Simulation summary

Formula  Case  Method  Remark  E_seg,min (bulk interstitial reference in TiN, negative = bound) [eV]
interstitial O at the Σ5 (310)[001] symmetric tilt grain boundary in rock-salt TiN  solute coverage of one atom per 0.57 nm²  RPBE  not checked against measurements  -4.42